Calculated properties

compound, system, method, remark, result
"free-standing (011)-oriented film of polar orthorhombic HfO2 (Pmn21, 5 cation layers thick)", "indexed on a 3.4 × 5.1 × 3.8 Å cell, with 2 × (O replaced by 2 F) on each face per 43 Å² cell, faces named by its polarization as cut", one-shot HSE06 on r2SCAN+rVV10 orbitals and geometries, "not checked against measurements; the film left that phase as it relaxed, and what it became depends on the search; rough, as the bare film leaves this phase", "energy of the exchange reaction between the bare film and HF, evolving H2O, per O replaced by 2 F (negative if exothermic) -1.610 eV"
the gas-phase reaction Mo(CO)5 + Si(OH)3(Si(OH)3) → Mo(Si(OH)3)2(CO)5, "second reactant: a molecular model of an oxygen vacancy, which is an Si-Si bond; surface modeled: silica", ωB97X-D3(BJ), -, interatomic distance across the former Si–Si bond in the product 2.90 Å; product Mayer bond order (MBO) for the broken Si–Si bond 0.20; d(Mo–Si) of the new bond in the product 2.57 Å; Mayer bond order of the new Mo-Si bond in the product 0.68; Hirshfeld charge on Mo in the product 0.15 e